Calculated properties

formula	symmetry	system	theory	remark	mean electron effective mass [electron masses]
MgTl₂SiSe₄	I4̄2m, No. 121	-	DFT-PBEsol	-	0.28
Li2Ca2AsP	P-4m2	-	r²SCAN+D3(BJ)	doubtful	0.62
Cd₂MgS₂Te	I4̄m2, No. 119	-	DFT (LDA)	-	0.12
ordered Ba₀.₅Sr₀.₅O₂	Pmmn, No. 59	2/2 superlattice	DFT-PBEsol	-	0.71